Computed values

## ZrCo2SiC in Cmcm
r²SCAN results
V/N: 12 Å³/atom

## Rb2Pu3TiO12 in R-3m, rhombohedral
r²SCAN shifted to the HSE06 gap results
theoretical absorption onset relative to the band gap: 0.02 eV
lowest photon energy with direct absorption coefficient α_dir ≥ 10 μm⁻¹: 2.28 eV
589 nm absorption coefficient due to k-conserving transitions: 0.00 per μm
limiting efficiency of a 0.5-micrometre-thick solar cell based on the direct absorption spectrum: 16.6 %

## molybdic anhydride in Cmcm, orthorhombic
r²SCAN results
formation energy per atom: -2.1 eV atom⁻¹
measured: MoO3 (Pnma): formation enthalpy = -755.3 kJ/mol (298 K)

## Ni2RhZn6 in P-3m1, trigonal
r²SCAN results
spectral reflectance R(λ) at 450 nm: 47 %
spectral reflectance R(λ) at 550 nm: 58 %
spectral reflectance R(λ) at 633 nm: 57 %
spectral reflectance R(λ) at 650 nm: 57 %

## CaMgSe2 in P4/mmm, tetragonal
r²SCAN results
shear modulus μ: 39.2 GPa
modulus of elasticity in tension: 95.8 GPa
ν: 0.22
density: 3.92 g/cm3
bulk modulus (K): 57.5 GPa
A^U: 0.10

## Zr6MnRu5 in Immm, orthorhombic, Ru-99 Mossbauer data
r²SCAN results
average isomer shift relative to Ru metal: -0.02 mm/s

## barium metaniobate in Pmma, orthorhombic
r²SCAN results
abs(C_Q) for Nb: 60.8 MHz
max. NQR freq. (Nb): 10.1 MHz

## LaNiSi3 in Cmmm, orthorhombic
r²SCAN results
La 5d orbital occupancy per atom: 2.5
mean energy of the filled lanthanum 5d states measured from the Fermi level: -2.81 eV
La 4f orbital occupancy per atom: 0.2
mean energy of the filled lanthanum 4f states measured from the Fermi level: -2.06 eV
Ni 3d orbital occupancy per atom: 8.9
mean energy of the filled nickel 3d states measured from the Fermi level: -2.41 eV

## Zr2CoAu in P4/mmm, tetragonal
r²SCAN results
average Zr Bader charge: 1.39 e
average Co Bader charge: -1.31 e
average Au Bader charge: -1.47 e

## PtAu3 in R-3m, rhombohedral
r²SCAN results
average Pt Bader charge: -0.07 e
average Au Bader charge: 0.02 e

## GdMoO5 in P21/c, monoclinic
r²SCAN results
bulk modulus: 72 GPa

## Sc2Sn3Bi in I41/amd, tetragonal
r²SCAN results
abs(C_Q) for Bi: 373 MHz
max. NQR freq. (Bi): 62.2 MHz

## NiRhZnGe in I-4m2, tetragonal
r²SCAN results
remark: elastically unstable
density: 9.74 g/cm3

## Sc3Pd2Zn7 in R-3m, rhombohedral
r²SCAN results
average Sc Bader charge: 1.52 e
average Pd Bader charge: -0.85 e
average Zn Bader charge: -0.41 e

## Th2CoNiSi4 in Amm2, orthorhombic
r²SCAN results
interband part of Im ε(ω) at a photon energy of 3 eV: 12
interband part of Im ε(ω) at a photon energy of 5 eV: 12

## MgCr2O2(PO4)2 in P-1, triclinic
r²SCAN+U results
24 component of the elastic stiffness tensor in Voigt notation: -5.8 GPa
25 component of the elastic stiffness tensor in Voigt notation: 14.9 GPa
26 component of the elastic stiffness tensor in Voigt notation: -18.6 GPa
34 component of the elastic stiffness tensor in Voigt notation: -21.7 GPa
35 component of the elastic stiffness tensor in Voigt notation: -19.5 GPa
36 component of the elastic stiffness tensor in Voigt notation: 1.3 GPa